Calculated properties

- Cs$_{4}$Pd$_{2}$Te$_{3}$Se (Pm, #6): DFT-HSE06 Hill-averaged shear modulus G$_{H}$ 5.63 GPa, modulus of elasticity (Hill average) 15.55 GPa, ν$_{VRH}$ 0.382, aggregate compressional wave velocity V$_{P}$ 2.338 km s⁻¹, S-wave velocity of the polycrystalline material 1.022 km s⁻¹, Debye temperature derived from elastic moduli 102.9 K
- CuIrS2, (11-20) film, about 14 Å thick (on the ordered crystal's own axes), with Rh for the outermost Ir: DFT-r2SCAN electron affinity χ 5.05 eV